First-principles data

compound & space group & system & method & orientationally averaged κph at T = 300 K from the BTE with MLIP force constants [W/(m K)] & lattice thermal conductivity along the most conductive direction at 300 K from the Boltzmann transport equation with a machine-learned potential [W/(m K)] & smallest principal value of the MLIP-based BTE lattice thermal conductivity tensor at 300 K [W/(m K)] & highest-to-lowest directional ratio of lattice thermal conductivity κl at 300 K obtained by solving the BTE with a machine learning potential (MLP) & directionally averaged lattice thermal conductivity κL of the isotopically pure crystal at 300 K from the phonon BTE with an ML potential [W/(m K)] & MLIP-BTE average phonon linewidth normalized by frequency at 300 K [%] \\
\hline
monoclinic As1 Ru1 Sb1 & P2₁/c & temperature: 300 & Boltzmann equation in PET-OMat, on a structure that the potential relaxed and DFT didn't & 13.64 & 15.66 & 9.86 & 1.59 & 14.02 & 0.4 \\
elpasolite Cs2NaScF6 & Fm-3m & temperature: 300 & Boltzmann equation in PET-MAD (on a structure that the potential relaxed and DFT didn't) & 2.20 & 2.20 & 2.20 & 1.00 & 2.20 & 4.8 \\
triclinic C2 Cd1 Mg1 O6 & P1̄ & temperature: 300 & Boltzmann equation in PET-MAD, on a structure that the potential relaxed and DFT didn't & 2.89 & 3.46 & 2.28 & 1.52 & 2.92 & 2.0 \\
Be2ThTe4 & Cccm & temperature: 300, grain: 50 & Boltzmann equation in PET-MAD, on a structure that the potential relaxed and DFT didn't & 3.73 & 3.89 & 3.62 & 1.07 & 3.80 & 0.9 \\
monoclinic As1 La1 O4 & P2₁/c & temperature: 300 & Boltzmann equation in PET-MAD, on a structure that the potential relaxed and DFT didn't & 2.32 & 2.64 & 2.12 & 1.24 & 2.32 & 2.6 \\
orthorhombic Co3 La1 O6 & Cmcm & temperature: 300 & Boltzmann equation in PET-MAD, on a structure that the potential relaxed and DFT didn't & 27.43 & 38.85 & 9.72 & 4.00 & 27.45 & 0.6 \\
orthorhombic Ba1 Be4 O5 & Fmm2 & temperature: 300 & Boltzmann equation in PET-MAD, on a structure that the potential relaxed and DFT didn't & 10.36 & 13.49 & 6.39 & 2.11 & 10.39 & 1.7 \\
KPtSbO4 & Pnma & temperature: 300 & Boltzmann equation in PET-MAD, on a structure that the potential relaxed and DFT didn't & 4.59 & 9.98 & 0.75 & 13.32 & 4.70 & 2.3 \\